Computed values

CH2CHCH2O* → CH2CHCHO* + H* on Rh(111) / harmonic transition-state theory on optB88-vdW//rev-vdW-DF2 (remark: the same calculation in rev-vdW-DF2 missed its lab check on barriers) / log10 of the forward rate constant in s⁻¹ (200 °C) 11.3 / log10 of the forward rate constant in s⁻¹ (300 °C) 11.6 / log10 of the forward rate constant in s⁻¹ (400 °C) 11.9 / log10 of the backward rate constant in s⁻¹ (300 °C, per site at unit coverages) 5.5
NH2* → NH* + H* on Ir(211) / harmonic transition-state theory on r²SCAN+rVV10//rev-vdW-DF2 (remark: the same calculation in rev-vdW-DF2 missed its lab check on barriers) / log10 of the forward rate constant in s⁻¹ (200 °C) 0.3 / log10 of the forward rate constant in s⁻¹ (300 °C) 2.5 / log10 of the forward rate constant in s⁻¹ (400 °C) 4.1 / log10 of the backward rate constant in s⁻¹ (300 °C, per site at unit coverages) 1.5
Br loss from SiH3Br* to give SiH3* and Br* on the Si-terminated (10-11) facet of hexagonal-phase MoSi2 / harmonic transition-state theory on rev-vdW-DF2 (remark: this method missed its lab check on barriers; the saddle is mainly another motion than the bond's breaking; further bonds break past the saddle) / log10 of the forward rate constant in s⁻¹ (200 °C) 9.8 / log10 of the forward rate constant in s⁻¹ (300 °C) 10.1 / log10 of the forward rate constant in s⁻¹ (400 °C) 10.4 / log10 of the reaction probability per collision from the gas (300 °C) -2.0
the reaction Ru(C2H5)Cp(CO)2* + O* → Ru(CH3CH)Cp(CO)2* + OH* on Ru(10-15) / harmonic transition-state theory on r²SCAN+rVV10//rev-vdW-DF2 (remark: the same calculation in rev-vdW-DF2 missed its lab check on barriers) / log10 of the forward rate constant in s⁻¹ (200 °C, per site at unit coverages) -15.2 / log10 of the forward rate constant in s⁻¹ (300 °C, per site at unit coverages) -10.2 / log10 of the forward rate constant in s⁻¹ (400 °C, per site at unit coverages) -6.6 / log10 of the backward rate constant in s⁻¹ (300 °C, per site at unit coverages) -14.2
surface reaction cyclo[CH2CH2CHCHCH](ads) → CpH(ads) + H(ads) on CoSi2(111) with Si termination / harmonic transition-state theory on RPBE//rev-vdW-DF2 / log10 of the forward rate constant in s⁻¹ (200 °C) 8.4 / log10 of the forward rate constant in s⁻¹ (300 °C) 9.4 / log10 of the forward rate constant in s⁻¹ (400 °C) 10.1 / log10 of the backward rate constant in s⁻¹ (300 °C, per site at unit coverages) 11.3
decomposition of adsorbed CHCHC to adsorbed CHC and adsorbed CH on the Mo(321) surface / harmonic transition-state theory on RPBE//rev-vdW-DF2 / log10 of the forward rate constant in s⁻¹ (200 °C) 2.0 / log10 of the forward rate constant in s⁻¹ (300 °C) 3.9 / log10 of the forward rate constant in s⁻¹ (400 °C) 5.4 / log10 of the backward rate constant in s⁻¹ (300 °C, per site at unit coverages) 1.4
the reaction CH3N(CH3)CHC(CH2)O* + O* → CH3N(CH2)CHC(CH2)O* + OH* on Cu(111) / harmonic transition-state theory on r²SCAN+rVV10//rev-vdW-DF2 (remark: the same calculation in rev-vdW-DF2 missed its lab check on barriers) / log10 of the forward rate constant in s⁻¹ (200 °C, per site at unit coverages) 7.5 / log10 of the forward rate constant in s⁻¹ (300 °C, per site at unit coverages) 8.5 / log10 of the forward rate constant in s⁻¹ (400 °C, per site at unit coverages) 9.3 / log10 of the backward rate constant in s⁻¹ (300 °C, per site at unit coverages) 6.8
the reaction AlHCl* → AlCl* + H* on Al-terminated γ-TiAl(110) / harmonic transition-state theory on optB88-vdW//rev-vdW-DF2 (remark: the same calculation in rev-vdW-DF2 missed its lab check on barriers; no saddle was found on the path) / log10 of the forward rate constant in s⁻¹ (200 °C) 12.6 / log10 of the forward rate constant in s⁻¹ (300 °C) 12.9 / log10 of the forward rate constant in s⁻¹ (400 °C) 13.0 / log10 of the backward rate constant in s⁻¹ (300 °C, per site at unit coverages) 8.5
H atom transfer from adsorbed AlH3F to the Al-terminated RuAl(100) surface, leaving AlH2F* / harmonic transition-state theory on RPBE//rev-vdW-DF2 / log10 of the forward rate constant in s⁻¹ (200 °C) 4.5 / log10 of the forward rate constant in s⁻¹ (300 °C) 6.1 / log10 of the forward rate constant in s⁻¹ (400 °C) 7.3 / log10 of the backward rate constant in s⁻¹ (300 °C, per site at unit coverages) 9.8
reaction Al(EtCp)Cl* → Al(EtCp)* + Cl* on Al/Ni-terminated NiAl(110) / harmonic transition-state theory on RPBE//rev-vdW-DF2 / log10 of the forward rate constant in s⁻¹ (200 °C) 11.0 / log10 of the forward rate constant in s⁻¹ (300 °C) 11.2 / log10 of the forward rate constant in s⁻¹ (400 °C) 11.4 / log10 of the backward rate constant in s⁻¹ (300 °C, per site at unit coverages) 11.3